Task: estimate the r²SCAN, against HSE06's band edges result for Hᵢ in trigonal MgZn₂N₂ (magnesium zinc nitride) (space group No. 164).
Answer: ΔE_form(H_i, q = +1) at the VBM -0.10 eV

Task: estimate the r²SCAN+rVV10 result for monoclinic GdAg₁₂Cd₅InSn₅Te₁₂Se₁₂ (space group No. 5).
Answer: crystal density 6.01 g/cc, ΔE vs. competing phases 75 meV atom⁻¹ and cohesive energy (E_coh) 3.09 eV per atom

Q: What does r²SCAN+rVV10 give for Na2ScHf2As3S2 (space group I4/mmm) (face: (0 0 1))?
A: The proportion of the equilibrium crystal habit covered by {001} faces is 49 %.

Task: estimate the RPBE result for rhombohedral Dy₂Mg₂NiCuBi₄(011̄8) (space group No. 160) (remark: relaxed again to a volume 13% larger than its try's).
Answer: ΔE_H (RPBE) -0.18 eV

Task: estimate the r2SCAN meta-GGA result for the (20-3) surface of ZrP2 (space group C2/m).
Answer: vacuum work function 4.06 eV

Q: What does r2SCAN meta-GGA give for Sr16Ca8Ti23TeO72 (space group P1)?
A: The enthalpy of formation is -3.38 eV per atom.

Q: What does r2SCAN meta-GGA give for orthorhombic TiOI₂(100) (space group No. 36)?
A: The γ_surf is 0.01 J m⁻².

Q: What does r²SCAN+rVV10 give for monoclinic ordered TiTe₁.₅S₀.₅ (space group No. 6)?
A: The calculated bandgap energy is 0.00 eV.